HfAu (P4/nmm): theory against experiment

Lattice constant a: expt.: 3.46 Å (TiCu type (B11)) | calculated: BEEF-vdW 3.517 Å; RPBE 3.538 Å; PBE 3.51 Å; optB88-vdW 3.503 Å; r²SCAN+D3 3.473 Å; PBE0 3.486 Å; revPBE 3.531 Å; MS2 3.452 Å; AM05 3.457 Å; vdW-DF3-opt2 3.481 Å; HSE06 3.441 Å; LDA 3.436 Å; r2SCAN 3.485 Å; PBEsol 3.462 Å